* Ru(0001) slab with an ordered (2×2) overlayer of O adatoms in threefold hcp positions (¼ monolayer), surface Ru atom (bonded to 9 Ru, and to 2 C of the adsorbate; 1.1 Å below the adsorbate-free surface's top heavy atom; one of 2 alike) beside intact adsorbed benzaldehyde, adsorbate coverage of 0.99 per nm²: RPBE ΔSCF on r2SCAN+rVV10 geometries (remark: its lab check passed, but had no case like this; a bond of the surface opens) Ru 3d5/2 core-level binding energy relative to EF (calibrated against one experimental peak) 279.60 eV, Ru 3d5/2 binding energy shift relative to the substrate peak -0.40 eV
* gas-phase dissociation GaCl2(OiPr)⁺ → GaCl2⁺ + OiPr: ωB97M-V//ωB97X-D3(BJ) (remark: not checked against measurements; the ion is at best metastable) 0 K dissociation energy 2.18 eV
* low-density amorphous InGaZnO4 (5.53 g/cm³), O atom (bonded to 3 Ga; 2.76 Å from the defect) at an O vacancy (charge 0; the missing O was bonded to 1 In and 2 Ga; nearest metals Ga at 1.6 Å, In at 1.7 Å, Ga at 2.5 Å, Zn at 3.0 Å and Ga at 3.5 Å): r²SCAN (remark: such values missed their lab check; a learned potential made the glass) nuclear quadrupole coupling constant C_Q of ¹⁷O 5.02 MHz, electric-field-gradient (EFG) asymmetry η 0.08
* the gas-phase dissociative ionization e⁻ + Si(OH)(OtBu)3 → Si(OtBu)3 + OH⁺ + 2 e⁻: B2GP-PLYP-D3(BJ)//ωB97X-D3(BJ) (remark: not checked against measurements) Eth (thermochemical, 0 K) 18.78 eV
* surface reaction HCHO(ads) → HCO(ads) + H(ads) on C49-TiSi2(021) with Si termination (lattice parameters a < c < b): harmonic transition-state theory on optB88-vdW//rev-vdW-DF2 (remark: the same calculation in rev-vdW-DF2 missed its lab check on barriers) base-10 logarithm of the per-site reverse rate constant in s⁻¹ at 300 °C and unit coverages 6.7, reactive sticking coefficient at 300 °C (log10) 0.0
* amorphous HfO2 with 6.7 OH/nm², reaction C6H13S* → C6H12 + S* + H* at a full inhibitor layer of hexanethiol (bound by HexSH + OH* → C6H13S* + H2O; 4.2 per nm²), in-plane cell area 1.19 nm²: r2SCAN+rVV10 (remark: one patch of a glass that a learned potential made) r(H–O) for the bond formed, product structure 1.00 Å
* loss of one H atom from adsorbed CH2CCH2 to the Ir(111) surface, leaving CH2CCH* and H*: rev-vdW-DF2 C-H bond length in the transition state (breaking bond) 1.45 Å, imaginary frequency of the transition state (magnitude, rigid slab) 748 cm-1, net Bader charge of the adsorbate at the transition state -0.27 e, change in forward activation energy on including zero-point energy -0.13 eV
* gas-phase dissociative ionization e⁻ + Hdmamp → CH2NMe2 + (CH3)2COH⁺ + 2 e⁻, parent molecule: 1-dimethylamino-2-methyl-2-propanol: ωB97M-V//ωB97X-D3(BJ) Eth (thermochemical, 0 K) 9.27 eV